{"compound": "cubic InPbPt (111) surface", "space_group": "F-43m", "method": "RPBE", "ΔE_ads(CH3) at the RPBE level [eV]": 1.01}
{"compound": "orthorhombic BePtZr", "space_group": "Pnma", "method": "r2SCAN", "mean atomic volume [Å³/atom]": 15.1}
{"compound": "cubic NiSi2 (111) surface", "space_group": "Fm-3m", "system": "no spin", "method": "PBEsol", "workfunction [eV]": 4.61, "observed": "NiSi2 (Fm-3m): work function = 5.03 eV"}
{"compound": "TiFeSb", "space_group": "P63mc", "method": "r2SCAN", "max. atomic moment [Bohr magnetons]": 2.14, "Js [T]": 0.00, "absolute spin polarisation at the Fermi level [%]": 0.00, "energy advantage of parallel spin alignment over the best alternative arrangement [meV per magnetic atom]": -16}
{"compound": "LiGaZrSn2Ta2O13", "space_group": "C2221", "system": "interstitial H", "method": "r2SCAN, against HSE06's band edges", "depth of the donor charge transition level from the CBM [eV]": 0.11, "ionization energy of the deepest defect level, measured from the nearer band edge [eV]": 0.11, "acceptor transition level relative to the valence band maximum [eV]": 3.98, "formation energy of interstitial H⁺ with the Fermi level at the valence band maximum (H2 gas reference) [eV]": -2.20}
{"compound": "rhombohedral InN2Zr2", "space_group": "R3m", "system": "neutral point defect V_{In}, In-rich", "method": "r2SCAN", "E_form [eV]": 1.44}
{"compound": "Ti4TaC5", "space_group": "I4/m", "method": "r2SCAN", "shear modulus μ [GPa]": 212, "E-modulus [GPa]": 507}
{"compound": "rhombohedral BaO12Ti6", "space_group": "R-3", "method": "r2SCAN", "mean atomic volume [Å³/atom]": 11.8}
{"compound": "Mg7CdO8", "space_group": "P4/mmm", "method": "HSE06", "mean atomic volume [Å³/atom]": 9.9}
{"compound": "triclinic CuLiNd3O28S4SnTe4", "space_group": "P1", "method": "r2SCAN+U", "mean atomic volume [Å³/atom]": 13.8}
{"compound": "monoclinic P6Pt2Si", "space_group": "P21/c", "method": "DD-r2SCANH with spin-orbit coupling", "calculated VBM–CBM gap [eV]": 1.07}
{"compound": "monoclinic F2Sc", "space_group": "P21/c", "method": "r2SCAN", "max. atomic moment [Bohr magnetons]": 0.52, "Js [T]": 0.00, "energy advantage of parallel spin alignment over the best alternative arrangement [meV per magnetic atom]": -2}